DFT results

- Bi$_{4}$Au$_{2}$Pd (#12): r2SCAN+rVV10 plasma frequency 6.20 eV, rms Fermi velocity 8.82 ×10⁵ m/s, resistivity times mean free path 12.2 ×10⁻¹⁶ Ω m², lowest plasma frequency 4.86 eV, highest plasma frequency 7.03 eV, resistivity times mean free path along best axis 9.82 ×10⁻¹⁶ Ω m²
- PoS (polonium monosulfide) (#1): r2SCAN+rVV10 shifted to the HSE06 gap theoretical onset above band gap 0.41 eV, onset of direct absorption at 10 per μm 1.79 eV, direct absorption at 589 nm 53 per μm, efficiency of an ideal solar cell 0.5 μm thick by direct absorption 22.4 %
- CrTi$_{6}$Sb$_{2}$ (#189): r2SCAN elastic constant (C11) 191 GPa, elastic constant (C12) 103 GPa, elastic constant (C13) 73.0 GPa, elastic constant (C33) 133 GPa, elastic constant (C44) 80.1 GPa
- Na2AcIO6 (P21/c): HSE06 theoretical band gap 4.50 eV
- ordered FrBr$_{0.5}$Cl$_{0.5}$ (#166): r2SCAN+rVV10 distance to the next valence band 0.00 eV
- In$_{3}$Na$_{3}$GeI$_{8}$ (#166): r2SCAN+rVV10 theoretical least direct gap 2.27 eV, theoretical band gap with spin-orbit coupling 1.95 eV
- PuUTl$_{2}$Br$_{8}$ (#10): r2SCAN+U effective density of valence states at 300 K 5.1e+20 per cm³, distance to the next valence band of its spin 0.07 eV, distance to the valence top of the other spin 1.58 eV
- Cs3HSe2O8 (C2/m): r2SCAN electrons per atom (filled shells, Cs 5p) 6.0, band centre from the valence band top (filled shells, Cs 5p) -5.55 eV, electrons per atom (filled shells, H 1s) 0.4, band centre from the valence band top (filled shells, H 1s) -6.88 eV, electrons per atom (filled shells, Se 4p) 1.4, band centre from the valence band top (filled shells, Se 4p) -4.74 eV
- Sr2Cu3AuGe4 (P-4m2): r2SCAN nearest neighbours (Cu–Ge) 2.46 Å, nearest neighbours (Au–Ge) 2.57 Å, nearest neighbours (Sr–Ge) 3.27 Å
- Pd$_{21}$Mg$_{2}$P$_{6}$ (#225): r2SCAN bulk modulus 168 GPa
- RhPtTe$_{4}$ (#10): r2SCAN+rVV10 interband ε2 (0.5 eV) 9.5, interband ε2 (0.75 eV) 26, interband ε2 (1 eV) 32, interband ε2 (1.25 eV) 29, interband ε2 (1.5 eV) 30, interband ε2 (2 eV) 24
- Tl$_{3}$IF$_{2}$ (#11): r2SCAN+SOC r2SCAN gap with the coupling 2.44 eV
- Al$_{2}$IrRhNi$_{2}$Ti$_{2}$ (#115): r2SCAN energy above hull 8 meV/atom, cohesive energy 5.65 eV/atom, density 8.66 g/cm³, formation energy with spin-orbit coupling -0.845 eV/atom
- Zn$_{4}$Au$_{3}$CuCa$_{2}$ (#115): r2SCAN states at the Fermi level per eV per atom of its element (Ca 3d) 0.54, states at the Fermi level per eV per atom of its element (Cu 3d) 0.075, states at the Fermi level per eV per atom of its element (Au 5d) 0.059, states at the Fermi level per eV per atom of its element (Zn 3d) 0.006
- ordered FeTe$_{0.75}$S$_{0.25}$ (#99): r2SCAN+rVV10 net magnetic moment 0.00 μB/atom
- YIr3Al2 (P6/mmm): r2SCAN interband ε2 (0.5 eV) 71, interband ε2 (0.75 eV) 41, interband ε2 (1 eV) 35, interband ε2 (1.25 eV) 32, interband ε2 (1.5 eV) 23, interband ε2 (2 eV) 15